r²SCAN on HSE06 geometries predicts that As on Si's site next to N on O's site in alpha-quartz SiO2 (P3221) (charge -1, spin 1/2, about C1 symmetry, nucleus: O with 1 Si at 1.60 Å and 1 As at 1.86 Å, 1.86 Å from the atom with the most spin) (remark: this charge is never the stable one; in a test radical the isotropic part was over 25% off the all-electron value) has an isotropic ¹⁷O hyperfine constant A_iso of -120 MHz and an axial component of the ¹⁷O hyperfine tensor, (A∥ − A_iso)/2 of -34.5 MHz.
DD-PBE0 on HSE06 geometries predicts that interstitial Mo in monoclinic HfO2 (P21/c) (charge +3, spin 1/2, about C1 symmetry, nucleus: O with 1 Mo at 2.03 Å and 3 Hf at 2.14 to 2.22 Å, 2.03 Å from the atom with the most spin) has an isotropic ¹⁷O hyperfine constant A_iso of -1.39 MHz, an axial component of the ¹⁷O hyperfine tensor, (A∥ − A_iso)/2 of -5.51 MHz, an electric quadrupole interaction constant eQV_zz/h of O-17 of -2.29 MHz and a Voronoi spin population of the atom of 0.036 electrons.